Calculated properties

1. B4N3P (Cm), (010) surface, 4.1 Å film: PET-MAD-S 1.6 (machine-learned potential) surface energy 1.0 J/m²
2. Sb2Se2Te (R-3m), sheet, 1 layer: r2SCAN+D3(BJ) ionization energy 5.6 eV
3. WC-type NbN (P-6m2), (11-20) slab, slab thickness = 8.8 Å: WC computed band gap 0.0 eV; vs expt.: bulk NbN (δ, cubic, Fm-3m): band gap 0 eV (a metal, no gap)
4. ordered Sn$_{0.5}$Ge$_{0.5}$O$_2$ (P2$_1$2$_1$2), (010) slab, slab thickness = 7.7 Å: DFT (PBE) surface energy 1.1 J/m²
5. SrAu2As2 (P4/nmm), (100) surface, 4.5 Å film: DFT (PBE) (remark: doubtful: it includes the strain energy of another functional's geometry) surface energy 0.6 J/m²
6. ordered AgAl$_{0.5}$In$_{0.5}$ (Pmm2): DFT (PBE) density 7.691 g/cm³, mean distance to the nearest neighbour 2.859 Å, mean distance from Al to its 12 nearest neighbours 2.991 Å, mean distance from In to its 12 nearest neighbours 3.057 Å
7. In$_5$GaSe$_6$, V$_{\mathrm{In}}^{0}$ defect (site 4 of 5) in a sheet, 36 atoms/cell: r2SCAN meta-GGA net spin moment of the cell 1 μB, largest spin moment on one atom 0.116 μB
8. Li$_2$Sc$_2$TeSe$_3$ (R3m): PET-OMat-S+D3(BJ) (machine-learned potential) formation energy -1.2 eV per atom
9. GaN, (10-10) film, about 8 Å thick, with Al for the outermost Ga: DFT (PBEsol) mean distance to the nearest neighbour 1.851 Å, height between the outermost atoms 6.268 Å, distance from a replaced site to the nearest atom of the rest of the film 1.777 Å
10. NaLiSe (F-43m), (110) slab, slab thickness = 18.4 Å: SCAN (remark: doubtful: the cells may differ in a second way, such as a distortion that only some of them made, so their differences needn't come from the stated change) electron affinity 1.9 eV
11. Rb2FBr (P4/mbm): DFT (PBEsol) computed band gap 3.5 eV
12. wurtzite AlN, (10-10) slab, slab thickness = 16.3 Å: MEAM (force field) surface energy 1.6 J/m²
13. InN (F-43m), (110) surface, 7.1 Å film: CHGNet 0.3.0 (machine-learned potential) surface energy 0.7 J/m²
14. 3R graphite (C), two-dimensional structure, 3 monolayers: rev-vdW-DF2 cleavage energy 0.4 J/m²
15. MgYTl (P-62m): DFT (PBE) formation energy -0.4 eV per atom
16. Ba2LaO6Ru (R-3), La-site Hf, 1-in-4 replacement: DFT (PBE) lattice constant a 6.044 Å, lattice constant c 14.71 Å, mean distance from the doped site to its 6 nearest neighbours 2.140 Å, change in volume per atom -3.302 %